SrCuSb [P63/mmc], (11-20) surface, 6.7 Å film | DFT (PBEsol) | ionization energy: 3.8 eV
CuPt-type InGaP2 (11-20), slab thickness = 8.0 Å | AM05 | ionization energy: 5.2 eV
Cd2Hg2SeTe3 (11-20) [P3m1], slab thickness = 6.8 Å | AM05 | ionization energy: 5.4 eV
Cd2Hg3Se2Te3 (100) [Imm2], slab thickness = 9.0 Å | DFT (PBE) | ionization energy: 5.0 eV
LuTaO4 [Pc], (010) surface, 5.0 Å film | HSE06 hybrid DFT | ionization energy: 8.6 eV
Pb2SeTe (11-20) [R-3m], slab thickness = 4.4 Å | DFT (PBEsol) | ionization energy: 4.8 eV
ZrO2 [P42/nmc], (100) surface, 10.9 Å film | HSE06@PBE | ionization energy: 7.2 eV
InGaO3 (0001) [R-3], slab thickness = 9.4 Å | DFT (PBE) | ionization energy: 6.4 eV
YTaO4 (100) [I-4m2], slab thickness = 4.0 Å | HSE06@PBE | ionization energy: 8.2 eV
GeSi3 [Pmc21], (010) surface, 20.1 Å film, hydrogen-capped | r2SCAN meta-GGA | ionization energy: 4.5 eV
wurtzite BN (10-10), slab thickness = 4.4 Å | DFT (PBE) | ionization energy: 5.8 eV
Pb4S3Se (10-10) [R-3m], slab thickness = 6.1 Å | DFT-LDA | ionization energy: 4.8 eV
Al2PAs (11-20) [R3m], slab thickness = 9.9 Å | PBE+D4 | ionization energy: 5.5 eV
CsRbI2, (11-20) surface slab, ~11 Å thick ({110} of the parent cubic lattice), outermost Rb replaced by Tl | DFT-LDA | ionization energy: 5.6 eV
W2SeTe3 [C2/m], isolated sheet, layer number N = 1 | HSE06@PBE (remark: doubtful) | ionization energy: 4.8 eV
4H-Ge (0001) [P63/mmc], 19.7 Å slab, dangling bonds saturated with H | DFT (PBEsol) | ionization energy: 4.2 eV
PtS2 [P-3m1], isolated sheet, number of layers: 4 | rev-vdW-DF2 | ionization energy: 5.7 eV
Bi2Sb2STe5 [Pm], isolated sheet, layer number N = 1 | DFT-LDA (remark: doubtful) | ionization energy: 5.6 eV
InAlSbBi (11-20) [R3m], slab thickness = 4.6 Å | HSE06 hybrid DFT | ionization energy: 5.1 eV
MgSiP2 (010) [Pna21], slab thickness = 8.1 Å | HSE06 hybrid DFT | ionization energy: 6.1 eV
α-quartz SiO2 (0001) [P3221], slab thickness = 10.9 Å | DFT (PBEsol) | ionization energy: 8.4 eV; vs lab value: SiO2 (amorphous): ionisation energy 9.4 eV
monoclinic HfO2 [P21/c], (001) surface, 7.8 Å film | DFT-LDA | ionization energy: 7.5 eV
HfSnS4 [C2/m], isolated sheet, number of layers: 2 | DFT-LDA | ionization energy: 6.7 eV
Bi2Te3 [R-3m], isolated sheet, number of layers: 2 | r2SCAN+D4 | ionization energy: 5.1 eV; vs lab value: Bi2Te3 (R-3m): ionisation energy 5.3 eV (photoemission threshold)